Calculated properties

Crystal  Symmetry  Functional  Remark  Result  observed
wurtzite zinc(II) sulfide  -  SCAN  -  calculated minimum direct band gap 2.776 eV  band gap 3.91 eV (2H, 2 K, gap at Gamma)
ordered CdS$_{0.25}$Se$_{0.25}$Te$_{0.5}$  P3m1  PET-OMat-S (machine-learned potential)  without LO-TO splitting  highest-frequency Γ mode without LO–TO splitting 251 cm-1  -